First-principles data

Task: estimate the DFT (r2SCAN) result for TaFePt2 (P4/mmm).
Answer: electronic DOS at the Fermi energy 0.61 per eV per atom

Task: estimate the DFT (r2SCAN) result for Ag2AuZn6 (C2/m).
Answer: electronic DOS at the Fermi energy 0.29 per eV per atom

Task: estimate the DFT (r2SCAN) result for EuPdP (P63/mmc).
Answer: electronic DOS at the Fermi energy 1.26 per eV per atom

Task: estimate the DFT (r2SCAN) result for FeCoIr4 (Cmc21).
Answer: electronic DOS at the Fermi energy 0.99 per eV per atom

Q: What does DFT (r2SCAN) give for Sc2FeRhGa4 (Amm2)?
A: The electronic DOS at the Fermi energy is 0.40 per eV per atom.

Task: estimate the DFT (r2SCAN) result for CaMgRh4 (F-43m).
Answer: electronic DOS at the Fermi energy 1.04 per eV per atom

Q: What does DFT (r2SCAN) give for VCrB4 (P6/mmm)?
A: The electronic DOS at the Fermi energy is 0.32 per eV per atom.

Q: What does DFT (r2SCAN) give for Ca2YZn9 (R-3m)?
A: The electronic DOS at the Fermi energy is 0.41 per eV per atom.

Task: estimate the DFT (r2SCAN) result for Y2Rh5Sb3 (Cmc21).
Answer: electronic DOS at the Fermi energy 0.62 per eV per atom

Q: What does DFT (r2SCAN) give for LaPd4In8 (I4/mmm)?
A: The electronic DOS at the Fermi energy is 0.32 per eV per atom.

Q: What does DFT (r2SCAN) give for EuMgCdAs2 (P3m1)?
A: The electronic DOS at the Fermi energy is 0.023 per eV per atom.

Q: What does DFT (r2SCAN) give for La9Sn3C2 (P-3m1)?
A: The electronic DOS at the Fermi energy is 0.76 per eV per atom.

Task: estimate the DFT (r2SCAN) result for La3Pd4Pt2Si6 (P4mm).
Answer: electronic DOS at the Fermi energy 0.49 per eV per atom

Q: What does DFT (r2SCAN) give for CaAl2Sn2 (P-3m1)?
A: The electronic DOS at the Fermi energy is 0.14 per eV per atom.

Task: estimate the DFT (r2SCAN) result for LaRh4Zn8 (I4/mmm).
Answer: electronic DOS at the Fermi energy 0.37 per eV per atom

Q: What does DFT (r2SCAN) give for BaZn2Ga2 (P4/nmm)?
A: The electronic DOS at the Fermi energy is 0.40 per eV per atom.

Task: estimate the DFT (r2SCAN) result for Mn2VSi (Fm-3m).
Answer: electronic DOS at the Fermi energy 0.44 per eV per atom

Task: estimate the DFT (r2SCAN) result for YRh5Sn2 (Immm).
Answer: electronic DOS at the Fermi energy 0.87 per eV per atom

Q: What does DFT (r2SCAN) give for YFe7Co5 (Imm2)?
A: The electronic DOS at the Fermi energy is 0.63 per eV per atom.

Task: estimate the DFT (r2SCAN) result for Ba2PtZn2 (C2/m).
Answer: electronic DOS at the Fermi energy 0.56 per eV per atom

Q: What does r2SCAN+rVV10 give for PbSn2As2 (R-3m)?
A: The electronic DOS at the Fermi energy is 0.26 per eV per atom.

Task: estimate the r2SCAN+rVV10 result for La10C4I15 (P-1).
Answer: electronic DOS at the Fermi energy 0.19 per eV per atom

Q: What does DFT (r2SCAN) give for LaVN2 (C2)?
A: The electronic DOS at the Fermi energy is 0.24 per eV per atom.

Task: estimate the DFT (r2SCAN) result for Na4Sc3US8 (R-3m).
Answer: electronic DOS at the Fermi energy 0.088 per eV per atom

Task: estimate the DFT (r2SCAN) result for SrCoRuAs2 (I-4m2).
Answer: electronic DOS at the Fermi energy 0.40 per eV per atom

Q: What does DFT (r2SCAN) give for Mg13Ag2 (P-1)?
A: The electronic DOS at the Fermi energy is 0.34 per eV per atom.

Q: What does DFT (r2SCAN) give for La2CoRuSi2 (P-4m2)?
A: The electronic DOS at the Fermi energy is 0.37 per eV per atom.

Q: What does DFT (r2SCAN) give for FePd12Cu3 (P4/mmm)?
A: The electronic DOS at the Fermi energy is 0.95 per eV per atom.

Q: What does DFT (r2SCAN) give for Zr3WFe8 (R3m)?
A: The electronic DOS at the Fermi energy is 0.60 per eV per atom.

Q: What does DFT (r2SCAN) give for ScW2Tc3 (P4/mmm)?
A: The electronic DOS at the Fermi energy is 0.31 per eV per atom.

Q: What does r2SCAN+U give for Ba3NiO5 (I4/mcm)?
A: The electronic DOS at the Fermi energy is 0.32 per eV per atom.

Task: estimate the DFT (r2SCAN) result for Zr2MnFe (P4/mmm).
Answer: electronic DOS at the Fermi energy 0.95 per eV per atom